Calculated properties

Q: What does RPBE//rev-vdW-DF2 give for the reaction Zr(cyclo[CCHCHCHCH])(Cp)* → Zr(Cp)* + cyclo[CCHCHCHCH]* on Al-terminated D023-ZrAl3(110) (remark: this method puts whole depositions too far uphill; an adsorbate's ring lies on the surface, and has nearly left its metal)?
A: The surface reaction energy ΔE, each adsorbate in its own cell is -0.11 eV.